Task: estimate the MS2 result for Li3YSc2S3Te3 (P31m).
Answer: enthalpy of mixing ΔH$_{mix}$ from the P3m1 end members LiYSTe and LiScSTe 4.662 meV/atom

Q: What does PET-OMat-S (machine-learned potential) give for Sc3MgIn2 (P4/mmm) (remark: without LO-TO splitting)?
A: The highest Γ-point phonon frequency is 252 1/cm.

Task: estimate the HSE06 result for tetragonal Ti$_2$N$_2$O (I4/mmm) (lattice parameters set to Zr$_2$N$_2$O values).
Answer: computed E$_g$ 1.86 eV

Q: What does HSE06 give for tetragonal GaHg$_2$AgSe$_4$ (I$\bar{4}$2m)?
A: The computed E$_g$ (direct) is 0.560 eV.

Task: estimate the SCAN result for rhombohedral Sc$_2$SbS (R$\bar{3}$m).
Answer: DOS within ~0.2 eV of E$_F$ 0.458 states/eV per atom and average Fermi velocity 4.807 10⁵ m/s

Task: estimate the r2SCAN-L result for Ti2TaGe3 (Pmmm).
Answer: E$_f$ -0.19 eV/atom

Task: estimate the PBEsol+DMFT result for CuC2N2Se2 (P-1).
Answer: maximum PM-phase persistent d-shell moment 0.051 Bohr magnetons, largest instantaneous d-electron local moment 0.402 Bohr magnetons and quasiparticle mass enhancement 1.012

Task: estimate the SevenNet-l3i5 (machine-learned potential) result for monoclinic InRhO$_4$ (P2$_1$/c).
Answer: modulus of rigidity (Hill average) 50.84 GPa, VRH Young's modulus 131.8 GPa, Poisson's ratio ν$_H$ in the Hill approximation 0.296, speed of sound (longitudinal, polycrystalline) 5.173 km/s, polycrystalline transverse sound velocity 2.784 km/s and θ$_D$ from the mean sound velocity 405.5 K